K2PbSSe (space group P2_1/m, #11) was studied in PBEsol, where its elastic Debye temperature equals 136.9 K. Within PBEsol, Cu2HgSnSe2Te2 (space group C2, #5) is found to have an elastic Debye temperature of 193.4 K. TlSnI3 (space group R-3) was studied in r2SCAN+rVV10, where its elastic Debye temperature equals 52.50 K. Within PBEsol, Sc2GaAlN4 (space group I-4, #82) is found to have an elastic Debye temperature of 537.6 K. Within HSE06, Zr2RuHg (space group P4/mmm, #123) is found to have an elastic Debye temperature of 277.4 K. Within PBEsol, In2B2AsSb3 (space group P-4m2) is found to have an elastic Debye temperature of 250.3 K. Within PBEsol, TaNbGe (space group I4mm, #107) is found to have an elastic Debye temperature of 370.2 K. Within PET-OMat-S (machine-learned potential), Ga3Al2Bi5 (space group C2, #5) is found to have an elastic Debye temperature of 182.9 K. Within LDA, Ba2SnPbO6 (space group Fm-3m, #225) is found to have an elastic Debye temperature of 455.5 K. Within PBEsol, AuSn2Sb (space group R3m, #160) is found to have an elastic Debye temperature of 144.3 K. Within PBEsol, SrSnTe2 (space group R-3m) is found to have an elastic Debye temperature of 205.5 K. TiSi3O8 (space group C2/m) was studied in r²SCAN, where its elastic Debye temperature equals 1070 K. MgYNiCu (space group F-43m) was studied in PBEsol, where its elastic Debye temperature equals 290.7 K. Within PBEsol, Ru2Ni (space group I4/mmm, #139) is found to have an elastic Debye temperature of 524.9 K. InGaSb2O8 (space group P-1, #2) was studied in MACE-MPA-0 (machine-learned potential), where its elastic Debye temperature equals 522.6 K. Within r²SCAN, Sc2Te3 (scandium sesquitelluride) (space group C2/c, #15) is found to have an elastic Debye temperature of 246.6 K.